Within r2SCAN+rVV10, hcp Zn in P6$_{3}$/mmc, hexagonal is found to have an energy of formation of 0.00 eV/atom.